DFT results

SiBrCl(a) → SiBr(a) + Cl(a) step on the C49-TiSi₂(021) slab terminated by Si (bulk cell with a < c < b) by rev-vdW-DF2 => d(Cl–Si) at the transition state for the bond being cleaved 2.35 angstrom, transition-state imaginary-mode wavenumber with immobile slab atoms, sign dropped 18 1/cm, transition-state net Bader charge of the adsorbate -0.48 e, ZPE correction to Ea,fwd -0.02 eV
the reaction Si2Cl6* → SiCl2SiCl3* + Cl* on Si-terminated tetragonal MoSi2(112) by rev-vdW-DF2 (remark: the saddle is mainly another motion than the bond's breaking) => d(Cl–Si) at the transition state for the bond being cleaved 2.18 angstrom, transition-state imaginary-mode wavenumber with immobile slab atoms, sign dropped 38 1/cm, transition-state net Bader charge of the adsorbate -0.50 e, ZPE correction to Ea,fwd -0.03 eV
the reaction SiCl2* → SiCl* + Cl* on Si-terminated TiSi(210) (axes b < c < a) by rev-vdW-DF2 => d(Cl–Si) at the transition state for the bond being cleaved 2.88 angstrom, transition-state imaginary-mode wavenumber with immobile slab atoms, sign dropped 88 1/cm, transition-state net Bader charge of the adsorbate -0.83 e, ZPE correction to Ea,fwd -0.02 eV